First-principles data

| formula | symmetry | system | method | remark | result |
|---|---|---|---|---|---|
| TlSe-type InGaTe2 | I4/mcm | -2% biaxial strain in the (110) plane | LAK | doubtful: the gap is so narrow that the bands may be crossed or inverted | computed smallest direct gap 0.103 eV |
| WRu3 | Pmm2 | - | hybrid DFT (HSE06) | - | density of states within about 0.2 eV of the Fermi level 0.656 states/eV per atom; mean Fermi velocity 5.514 10⁵ m/s |
| Zr₂Zn₃Ge | No. 25 | - | DFT (r2SCAN) | - | density 7.356 g/cm³; mean distance to the nearest neighbour 2.589 Å; lattice constant a 3.280 Å; lattice constant b 4.240 Å; lattice constant c 7.325 Å; mean distance from the Ge site to its 3 nearest neighbours 2.481 Å |
| NaPSe₂ | No. 166 | - | WC | - | computed smallest direct gap 0.920 eV |
| MgSc₂Se₄ | No. 121 | - | DFT (PBEsol) | - | static dielectric constant 9 |
| Y2CoGa3 | Cm | - | DFT (PBEsol) | - | computed band gap 0.0 eV |
| B₂NP | No. 26 | +1.2% biaxial strain in the (001) plane | DFT (LDA) | - | volume 9 Å³ per atom |
| SrTiF₅ | No. 15 | at 3 GPa | DFT (r2SCAN) | - | lowest optical phonon at the zone centre (negative if imaginary) 42.77 cm⁻¹ |
| Hf₂N₂Se | No. 194 | - | r2SCAN+rVV10 | doubtful: it includes the strain energy of another functional's geometry | formation energy -2.0 eV per atom |
| MnAgZnIn | No. 99 | -1.5% uniaxial strain along [110] | PET-OMat-S (machine-learned potential) | doubtful: it relaxed to a cell whose proportions differ from the given one's by over 8% | energy relative to the unstrained cell 0.831 meV/atom; uniaxial stress, positive in tension -1.081 GPa |
| Al₇N₄Sb₃ | No. 160 | - | r2SCAN+rVV10 | doubtful: it includes the strain energy of another functional's geometry | formation energy -0.7 eV per atom |
| Ca₄HfGe₃O₁₂ | No. 2 | - | DFT (r2SCAN) | - | lowest optical phonon at the zone centre (negative if imaginary) 121.8 cm⁻¹; mean electronic relative permittivity 4.035; long-wavelength refractive index (mean over directions) 2.009 |
| BaNi₂P₄ | No. 139 | - | MACE-MPA-0 (machine-learned potential) | - | volume 18 Å³ per atom |
| NaAlNH | No. 186 | - | hybrid DFT (HSE06) | - | density 2.390 g/cm³; mean distance to the nearest neighbour 1.875 Å; lattice constant a 3.123 Å; lattice constant c 10.69 Å; mean distance from the N site to its 3 nearest neighbours 1.878 Å |
| LaHfNi₂ | No. 38 | - | DFT (PBEsol) | - | volume 18 Å³ per atom |
| SrCaAlTaO₆ | No. 216 | - | HISS+SOC | - | computed band gap 5.9 eV |